Computed values

DFT-PBEsol run on O3 Pb1 Ru1 (space group Pnma), at 8 GPa finished: theoretical density = 10.20 g/cc, mean NN distance = 2.059 Å, relative change in volume ΔV/V0 = -3.909 %
DFT-PBEsol run on MgIn3 (space group Pm-3m) finished: ν_VRH = 0.418, polycrystalline longitudinal elastic wave velocity vl = 2.946 km/s, transverse wave speed cT in a polycrystalline solid = 1.105 km/s, Debye temperature ΘD from the average sound velocity = 129.5 K
rVV10 run on C₄H₂₀Cl₆Ir₂O₆ (space group P1̄), -0.8% isotropic strain within the (001) plane finished: atomic volume = 11.0 Å³/atom
DFT (r2SCAN) run on ordered K₀.₅Na₀.₅TlCl₄ (space group I4̄), ε = -3% along [100], all other strain components zero finished: me* = 0.57 mₑ
DFT (r2SCAN) run on As1 Cs1 H1 (space group C2/m) finished: me* = 0.47 mₑ
DFT-PBEsol run on Fe3 Mn3 Ni2 Pt2 (space group P4mm), at 3 GPa finished: relative change in volume ΔV/V0 = -1.526 %
DFT (r2SCAN) run on N1 O1 Sb1 (space group I2₁2₁2₁), uniaxial [001] strain of -4.5% finished: orientationally averaged effective hole mass (harmonic average) = 2.750 mₑ, total energy per atom referenced to zero strain = 1.885 meV/atom, σ (uniaxial, tension positive) = -0.666 GPa
DFT (r2SCAN) run on orthorhombic FeB₄, -1.5% isotropic strain within the (001) plane finished: D(E) averaged from about 0.2 eV below to about 0.2 eV above EF = 0.332 states/eV per atom, total energy per atom referenced to zero strain = 7.260 meV/atom, average of the two in-plane principal stresses (tension taken as positive) = -11.06 GPa